Calculated properties

With DFT (r2SCAN), we obtain for O vacancy in the vicinity of the a-Al2O3/a-ZrO2 interface (0.6 Å into the amorphous ZrO2 from interface 1, total charge 0, reaction: the O vacancy + H2 → 2 H on its cations) (remark: one path at one site in one model; the H2 is bound to the site; an end point may not be fully relaxed; the start is hardly a minimum; not checked against measurements) a ΔE_rxn of -1.11 eV.

With B2GP-PLYP-D3(BJ)//ωB97X-D3(BJ), we obtain for the gas-phase dissociative electron attachment e⁻ + B(NH2)(NHtBu)2 → B(NH2)(NHtBu) + NHtBu⁻ (remark: not checked against measurements) a thermochemical reaction threshold ΔE(0 K) of 4.18 eV.

Calculations on the band of the antisymmetric Hf-O stretch of O bonded to three Hf and Mo (mixed with the Hf-F stretch of F bonded to Hf and Mo; one mode per cell) at the reacting site after the step MoF6 → MoF5* + F* on m-HfO2(-111) surface without adsorbates (supercell cross-section 1.3 nm²) with rev-vdW-DF2 (remark: not checked against measurements; other bonds also changed, which the equation doesn't show; the product may have lower forms; less sure, as it couples to atoms that were held) yield an infrared intensity I⊥ (per cell, field perpendicular to the surface plane) of 2.3 km/mol.

Calculations on the band of the Hf-N stretch of NH2 bonded to Hf and N (one mode per cell) at the reacting site after the step O-HfCl3* + N2H4 → O-HfCl2(NHNH2)* + HCl (earlier: HfCl4 binds at O-H and loses Cl as HCl) on low-cristobalite SiO2(101) (single-silanol coverage: 4.9 nm⁻²) (supercell cross-section 1.6 nm²) with DFT-PBEsol (remark: not checked against measurements; another conformer than in r2SCAN+rVV10; the product may have lower forms; less sure, as it couples to atoms that were held; rough, from few k-points) yield an IR band intensity per simulation cell (sum over both field directions parallel to the surface) of 8.0 km/mol.

Calculations on the gas-phase protolysis WOF4 + (CH3)2NNH2 → WO(CH3N(CH3)NH)F3 + HF with PW6B95-D3(BJ)//ωB97X-D3(BJ) (remark: the same calculation in ωB97M-V missed its lab check on transition metals' reaction enthalpies) yield a ΔH_rxn at 298 K of -7.3 kJ mol⁻¹.

Calculations on the product complex of the gas-phase ligand exchange Ir(acac)(cod) + Al(CH3)2Cl → Ir(cod)Cl + Al(acac)(CH3)2 (singlet; acac: acetylacetonate, cod: 1,5-cyclooctadiene) with ωB97X-D3(BJ) yield a d(Al–O) for the bond formed by the reaction of 1.86 Å and a bond order (Mayer) of the Al–O bond formed on going from reactants to products of 1.36.

Calculations on an O atom (bonded to 1 In, 1 Ga and 1 Zn; to 2 In, 1 Ga and 1 Zn without the defect; 3.19 Å from the defect) at an O vacancy (charge +2; the missing O was bonded to 2 In and 1 Zn; nearest metals In at 2.2 Å, In at 2.3 Å, Zn at 2.5 Å, Zn at 2.9 Å and Ga at 3.5 Å) in non-crystalline In–Ga–Zn oxide with [In]:[Ga]:[Zn] = 2:1:2 with DFT (r2SCAN) (remark: not checked against measurements; a learned potential made the glass; without the cell's charged background, about 0.2 eV higher per unit of positive charge; with the core hole its sign may differ) yield an initial-state ΔBE(O 1s) vs. the O mean in the defect-free film of -0.14 eV and an initial-state O 1s core-level binding energy shift relative to the same atom in the defect-free structure of 0.34 eV.

With HSE06 ΔSCF on r2SCAN+rVV10 geometries, we obtain for a surface Ti atom (bonded to 5 O, and to O of the adsorbate; 0.9 Å below the adsorbate-free surface's top heavy atom; one of 2 alike) beside intact adsorbed Mo(CO)6 on bare (101) surface of anatase TiO2 (adsorbed at an areal density of 0.86/nm²) (remark: its lab check passed, but had no case like this; its calibration, in a metal, may not carry over; less sure, as electrons probably drifted into a level that the hole pulls down; less sure for a transition metal in a compound) a binding energy Eb of the titanium 2p3/2 level with respect to the vacuum level of the surface without adsorbates (calibrated to one measured line) of 463.53 eV.

Calculations on the etch step (*Ge)GeF3 + HF(g) + HF(g) → *GeH + GeF4(g) + HF(g) (HF breaking the last Ge-Ge back bond, with a second HF as the proton's relay; once the site has reacted with 2 HF) on Ge(111), with one H on each top Ge atom (1.25 nm² cell) with RPBE//r2SCAN+rVV10 (remark: not checked against measurements; a better way to the gas may need less; may include the relief of strain in an etched pit; other bonds change too; the product probably lies well above its usual form) yield a combined desorption energy of the two volatile products of -0.28 eV.

Calculations on the C_As-H_i complex in zinc blende aluminium arsenide in F-43m (charge 0, atom: Al with 1 C at 2.02 Å and 3 As at 2.48 to 2.53 Å, 2.0 Å from the defect) with HSE06 ΔSCF on r2SCAN geometries (remark: such values missed their lab check, which had only other elements; one k-point can split like atoms by about 0.3 eV) yield a ΔEB(Al 2p) relative to the perfect crystal of -0.07 eV.

With PBE0-D3(BJ)//ωB97X-D3(BJ), we obtain for Ta(OH)2I3 + H2O → Ta(OH)3I2 + HI (gas-phase protonolysis) (remark: the same calculation in ωB97M-V missed its lab check on activation energies) a ΔHTS (298 K, singlet, step 2 of 2, vs. separated reactants) of -27.0 kJ mol⁻¹.

Calculations on penetration of atomic oxygen into the silicon-terminated (021) surface of ZrSi2 (axes c < a < b, 4.9×10¹⁴ O atoms/cm² adlayer (3 per cell), weakest-bound atom, others on the surface, most stable surface site → most stable site ≤ 2.58 Å deep) with BEEF-vdW on rescaled rev-vdW-DF2 geometries (remark: not checked against measurements) yield an Ea (overall, without ZPE) of 1.90 eV.

With HSE06 on r2SCAN+rVV10 geometries, we obtain for tetragonal (P42/nmc) HfO2 with Sr on 3.12% of the cation sites, compensating vacancies on 1.56% of the O sites and uncompensated vacancies on 1.56% of the O sites (stress-free, one quasi-random Hf31SrO62 cell) (remark: the same calculation in r2SCAN+rVV10 missed its lab check; the tetragonal cell is distorted, and is tetragonal only on average) an energy referenced to the polar Pca21 structure of 41.0 meV per formula unit.

With DFT (r2SCAN), we obtain for an O atom (bonded to 4 Zn; 3.36 Å from the defect) at an O vacancy holding one H (charge +1; as H on metal; the missing O was bonded to 1 Ga and 3 Zn; nearest metals Zn at 1.9 Å, Ga at 2.0 Å, Zn at 2.0 Å, Zn at 2.4 Å and Zn at 3.1 Å) in amorphous Ga-Zn-O with Ga:Zn = 1:5 (remark: not checked against measurements; a learned potential made the glass; without the cell's charged background, about 0.2 eV higher per unit of positive charge; with the core hole its sign may differ) an initial-state ΔBE(O 1s) vs. the O mean in the defect-free film of -0.48 eV and an initial-state O 1s core-level binding energy shift relative to the same atom in the defect-free structure of -0.85 eV.

With DFT (r2SCAN), we obtain for near-interface V_O in a Hf0.5Zr0.5O2/SiO2/Si(001) heterostructure (4.6 Å into the amorphous Hf0.5Zr0.5O2 from interface 2, the first interface of SiO2 with Hf0.5Zr0.5O2, at a site bonded to 2 Hf + 1 Zr) (remark: one site in one model; one charge is only metastable; the glass itself may hold the carrier; a nearby site is lower; a lower state of another sort isn't counted; not converged with the cell's size; a lower structure may be missing; the same calculation in HSE06 missed its lab check) an ε(+2/0) − E_VBM, Si of 0.97 eV.

Calculations on the B_Al-N_i complex in wurtzite aluminium nitride in P63mc (charge q = +1, electron spin 1, symmetry ≈ Cs) with DD-PBE0 on HSE06 geometries (remark: the ground state is unsure) yield a net spin magnetization summed over all Al sites of 0.11 electrons, a net spin magnetization summed over all B sites of 0.05 electrons and a net spin magnetization summed over all N sites of 1.83 electrons.

With hybrid DFT (HSE06), we obtain for the Cl_O-Si_Zr complex in monoclinic zirconium(IV) oxide (charge 0, spin 1/2, on the O site with 3 Zr at a mean 2.09 Å, about C1 symmetry, nucleus: Cl with 1 Si at 2.35 Å, 2 Zr at 2.54 Å and 1 O at 2.70 Å, part of the defect, 2.54 Å from the atom with the most spin) (remark: this charge is never the stable one) a ³⁵Cl quadrupole coupling constant of -20.7 MHz, an electric field gradient asymmetry parameter of 0.61, an atomic spin population (Voronoi partitioning) of 0.009 electrons and a Nd↑ − Nd↓ in the atom's PAW sphere of 0.002 electrons.

With r2SCAN with semicore states, we obtain for a Ga atom (bonded to 5 O at 1.88 to 1.97 Å) in amorphous In-Ga-O with In:Ga = 1:1 (quenched sample no. 7, free of defects) (remark: such values missed their lab check; a learned potential made the glass) a NQCC C_Q for Ga-71 of 14.0 MHz.

With DFT (r2SCAN), we obtain for the Al_Si-H_i complex in sinoite (disilicon dinitride oxide) (lowest-energy configuration for each charge state) (remark: not checked against measurements) an Ω_rel at q = 0 of 4.3 Å3, a rate of change of formation energy with (001) in-plane biaxial tensile strain at charge 0 of -61 meV/% and a strain coefficient of the formation energy for uniaxial stress along [100], tension positive, charge state q = 0 of -31 meV/%.

With DFT (r2SCAN), we obtain for polar o-Hf0.5Zr0.5O2 with 6.25% of the cations replaced by Tb and 1.56% of the O sites left vacant as compensation (no applied stress, one SQS realization with cell contents Hf15Zr15Tb2O63) a direction-averaged clamped-strain static permittivity of 23.8, a static relative permittivity εr along the long axis a at constant strain of 20.5, a static dielectric constant along b at fixed strain of 25.2 and an ε33^S (static, polar axis c) of 25.6.

Calculations on solid Zn2(C17H32N3)2(Et)2 (C17H32N3 has SMILES CCN(CC)C(=NC1CCCCC1)[N-]C1CCCCC1) (molecular crystal, space group P-1) with PBE0-D4//rev-vdW-DF2 (remark: the same calculation in rev-vdW-DF2 missed its lab check on differences between like compounds; melting and decomposition are ignored; this method overstates metal-organics' vapor pressures, on average over tenfold; a very soft mode may overstate the entropy and pressure) yield a log10 of the 25 °C saturation vapor pressure in Pa of -3.9, a log10 of the 125 °C saturation vapor pressure in Pa of 2.4, a log10 of the 175 °C saturation vapor pressure in Pa of 4.4, a log10 of the 225 °C saturation vapor pressure in Pa of 6.1 and a solid–vapour equilibrium temperature at 1 Torr of 393 K.

With DD-r2SCAN, we obtain for Cr_Sn in rutile tin(IV) oxide in P42/mnm (net magnetization 2 μB (q = +2), 1 μB (q = +1)) (remark: the spin is unsure; such values missed their lab check) a Franck–Condon energy EFC in final charge state +2, from the ground-state geometry of initial charge state +1 of 1.27 eV, a Huang–Rhys S of the final charge state +2 after a vertical transition at the geometry of charge state +1 of 41, a 1D effective phonon energy ħΩ, charge +2, +2/+1 CCD of 27 meV, a Franck–Condon energy EFC in final charge state +1, from the ground-state geometry of initial charge state +2 of 1.28 eV, a Huang–Rhys S of the final charge state +1 after a vertical transition at the geometry of charge state +2 of 40 and a 1D effective phonon energy ħΩ, charge +1, +2/+1 CCD of 27 meV.

With hybrid DFT (HSE06), we obtain for the Al_Si-Te_Si complex in diamond cubic elemental silicon (charge 0, spin 1/2, about C3v symmetry, nucleus: Si with 4 Si at 2.36 Å, 4.26 Å from the atom with the most spin, mean of 3 alike) (remark: the cell is far too small for this state; rough, as it's sensitive to the k-mesh; the isotropic part lacks core polarization) a smallest-magnitude principal value of the ²⁹Si hyperfine tensor of -13.1 MHz, a ²⁹Si principal hyperfine coupling constant (intermediate in magnitude) of -13.3 MHz and a largest-magnitude principal value of the ²⁹Si hyperfine tensor of -13.4 MHz.

With DFT (r2SCAN), we obtain for S on C's site next to interstitial H in C in Fd-3m (charge 0, Cs symmetry, local vibrational mode: the 3rd highest of 3, a bend or wag of H across its bond to S) a harmonic wavenumber of 1804 1/cm.

Calculations on thermal ALD of CuAl on Al/Cu-terminated η2-CuAl(001) (axes b < c < a) from Cu(hfac)(vtms), then Al(CH3)3 (doses: 10 Pa for 2 s then 100 Pa for 10 s, with 5 s purges, hfac: hexafluoroacetylacetonate, vtms: vinyltrimethylsilane, SiC5H12) with a mean-field microkinetic model on rev-vdW-DF2 (worse than guessing on published processes) (remark: this model missed its lab check; the precursor already loosens a ligand as it lands; the model has no sink for the precursor's carbon, so any that stays limits growth; saturation is unsure, as dense layers rebuild the surface; the cycles deposit an excess of the co-reactant's metal, with solid C favoured; the co-reactant alone keeps depositing its own metal) yield a net Al loading per cycle at T = 400 °C of 3.6 atoms/nm² and a net Cu loading per cycle at T = 400 °C of 0.00 atoms/nm².

Calculations on substitutional Mg at the Mo site 4.6 Å below the Si-terminated (10-11) surface of hexagonal MoSi2 with r2SCAN+rVV10 on rescaled rev-vdW-DF2 geometries (remark: the same calculation in rev-vdW-DF2 missed its lab check on pure metals) yield a substitution energy of Mg for Mo relative to bulk Mg and bulk Mo of 2.82 eV.

With PBEsol on HSE06 geometries, we obtain for Si on B's site next to a vacancy of N in BN in F-43m (charge +1, spin 1/2, about Cs symmetry, nucleus: B with 3 N at 1.52 to 1.55 Å, with the most spin, mean of 2 alike) an a_iso(¹¹B) of 105 MHz, a dipolar hyperfine coupling T of ¹¹B (A∥ = a_iso + 2T) of 19.0 MHz, a boron-11 quadrupole coupling constant (QCC) of 0.73 MHz and an atomic spin population (Voronoi partitioning) of 0.261 electrons.

Calculations on dissolved Re in MoC in P-6m2 (rich limits set by the pure elements or spontaneous vacancies, ignoring other compounds) with optB86b-vdW on r2SCAN geometries (remark: not checked against measurements) yield an equilibrium activation energy for diffusion by the interstitial mechanism, relative to its most stable site (Mo-rich limit) of 11.52 eV and an equilibrium activation energy for diffusion by the interstitial mechanism, relative to its most stable site (C-rich limit) of 11.97 eV.

With hybrid DFT (HSE06), we obtain for an O vacancy plus F close to the interface between monoclinic-phase HfO2(001) and amorphous SiO2 (6.2 Å deep in a-SiO2, measured from interface 1) (remark: one site in one model; includes a wider rearrangement of the stack; not checked against measurements) a passivation reaction energy (negative if exothermic) exchanging atoms with F2 molecules (Fermi level at mid-gap of monoclinic HfO2) of -2.53 eV and a passivation reaction energy (negative if exothermic) from HF, releasing 1/2 H2 (Fermi level at mid-gap of monoclinic HfO2) of 0.37 eV.

Calculations on the wet-etch step in which HF in water breaks the Si-O bond of the SiO2 cluster model Si(OH)2F-OSiH3 (1 further explicit water, etchant at 1 mol/L, associative path) with LC-ωPBE-D3(BJ)/SMD//B3LYP-D4 (remark: this method missed its lab check; the change with temperature is unreliable) yield a log10 of the reaction rate per bond in 1/s from the Eyring equation at 80 °C with 1 M etchant of 2.5.

Calculations on the reaction Ge-O + HBr → Ge-Br + H-O of one molecule with one Ge-O bond in amorphous GeO2 network (breaking one 1.74 Å bond, chosen for its low saddle-point energy, between an attacked Ge with 4 O ligands and a leaving O linking 2 Ge at an angle of 131°) with rev-vdW-DF2 on r2SCAN+rVV10 geometries (remark: the same calculation in r2SCAN+rVV10 missed its lab check on reaction energies; a learned potential made the glass; the attacked bond doesn't fully break) yield a product-state energy with the free molecule plus empty glass as the zero of energy (negative = more stable) of -0.31 eV.

With HSE06 on r2SCAN geometries, we obtain for a Zn atom (bonded to 4 O; 3.84 Å from the defect) at an O vacancy with one H 3.7 Å away (charge -1; as H on metal; the missing O was bonded to 1 In and 2 Zn; the metals nearest to the vacant site are Zn at 1.7 Å, In at 1.8 Å, Zn at 1.8 Å, Zn at 3.0 Å and In at 3.4 Å) in amorphous In-Zn-O with In:Zn = 2:1 (remark: such values missed their lab check; a learned potential made the glass; it may ionize in a larger cell; metals trap two of the electrons, and in HSE06 such forms are almost never as stable as charge +1) a ⁶⁷Zn quadrupolar coupling constant C_Q of -30.9 MHz.